{"compound": "Ba7B30", "space_group": "P4/mmm, tetragonal", "method": "DFT (r2SCAN)", "shear modulus [GPa]": 66, "elastic modulus [GPa]": 151}
{"compound": "SrLaYScO5Cl", "space_group": "P4/nmm, tetragonal", "method": "r2SCAN+rVV10", "shear modulus [GPa]": 53, "elastic modulus [GPa]": 137}
{"compound": "Ti2Sb3S4", "space_group": "P-1", "method": "r2SCAN+D3", "shear modulus [GPa]": 17, "elastic modulus [GPa]": 43}
{"compound": "Dy12TiSi11O41", "space_group": "Cm, monoclinic", "method": "DFT (r2SCAN)", "shear modulus [GPa]": 58, "elastic modulus [GPa]": 155}
{"compound": "CuTaF6", "space_group": "R-3, rhombohedral", "method": "DFT (r2SCAN)", "shear modulus [GPa]": 9, "elastic modulus [GPa]": 23}
{"compound": "RhZr2Te6", "space_group": "P-3m1", "method": "DFT (r2SCAN)", "shear modulus [GPa]": 16, "elastic modulus [GPa]": 39}
{"compound": "Cu2BeSiS4", "space_group": "I-42m, tetragonal", "method": "DFT (r2SCAN)", "shear modulus [GPa]": 45, "elastic modulus [GPa]": 117}
{"compound": "Sc2Cr3O12", "space_group": "Fmm2, orthorhombic", "method": "r2SCAN+rVV10", "shear modulus [GPa]": 26, "elastic modulus [GPa]": 61}